Ba3Pt4Sn4 (space group I-43m, cubic) by PBEsol → compression modulus 76 GPa